We ran PBEsol on Ta2V2CN3 (space group C2/m) and found that its mean distance from the V site to its 6 nearest neighbours is 2.110 Å.